Simulation summary

Within HSE06, Sn4Pb3GeSe2Te6 [No. 6] (remark: doubtful: it includes the strain energy of another functional's geometry) is found to have an alloy formation enthalpy from the R3m parent compounds Sn2Ge2SeTe3 and Sn2Pb2SeTe3 of 1.824 meV atom⁻¹.